First-principles data

[r2SCAN+rVV10] Zn2LiRbO3(100) surface in P4_2/mnm: surface energy = 0.77 J/m2
[DFT-r2SCAN] AlCuGd(11-20) surface in P-62m: surface energy = 1.39 J/m2
[DFT-r2SCAN] Ba3ZnO4 in Pnma, (111) surface: surface energy = 0.54 J/m2
[DFT-r2SCAN] Ir2Sm2Ge(101) surface in Immm: surface energy = 1.26 J/m2
[r2SCAN+rVV10] HfMgO3(11-26) surface in R3c: surface energy = 2.10 J/m2
[r2SCAN+rVV10] SnAg7Ba8Te8F8(111) surface in F222: surface energy = 0.51 J/m2
[DFT-r2SCAN] HfRa4O6(11-20) surface in R-3c: surface energy = 0.58 J/m2
[DFT-r2SCAN] AlTiHf(11-20) surface in P6_3/mmc: surface energy = 2.02 J/m2
[r2SCAN+rVV10] Pb2RuLa5(100) surface in Pbam: surface energy = 0.88 J/m2
[DFT-r2SCAN] Re2VTi(211) surface in Fm-3m: surface energy = 3.46 J/m2
[r2SCAN+rVV10] hR24-WB3(01-12) surface in R-3m: surface energy = 3.26 J/m2
[DFT-r2SCAN] PbSrGeO4(110) surface in P2_12_12_1 (remark: perhaps lowered by a distortion): surface energy = 0.77 J/m2
[DFT-r2SCAN] SnPdSc(10-11) surface in P-62c: surface energy = 1.23 J/m2
[DFT-r2SCAN] Ga2BaSiSe6(010) surface in P1: surface energy = 0.35 J/m2
[DFT-r2SCAN] MgAu2 in I4/mmm, (211) surface: surface energy = 0.96 J/m2
[r2SCAN+rVV10] Cu3Pt2Lu(10-11) surface in P6/mmm: surface energy = 2.08 J/m2
[DFT-r2SCAN] Hf6CN(0001) surface in P-31c: surface energy = 2.26 J/m2
[DFT-r2SCAN] Cu2Al3 in P-3m1, (01-12) surface: surface energy = 1.09 J/m2
[DFT-r2SCAN] Cu2ZrIn in Fm-3m, (100) surface: surface energy = 1.74 J/m2
[r2SCAN+U] Ni2Gd2O5(201) surface in P4/mmm (remark: perhaps lowered by a distortion): surface energy = 0.69 J/m2
[r2SCAN+rVV10] wurtzite-stannite SnHgAg2S4(110) surface (remark: perhaps lowered by a distortion): surface energy = 0.31 J/m2
[DFT-r2SCAN] Ni7VSi16(110) surface in Fm-3m: surface energy = 1.29 J/m2
[DFT-r2SCAN] NiBi2O6(110) surface in P4_2/mnm: surface energy = 0.81 J/m2
[DFT-r2SCAN] CuNi4La2Ge3(112) surface in P-4m2, treated as non-magnetic: surface energy = 1.24 J/m2